Calculations on the (100) surface plane of ordered PbS0.75Se0.25 (No. 11) (slab thickness = 7.9 Å) with HSE06 hybrid DFT yield a calculated lowest direct bandgap of 1.832 eV.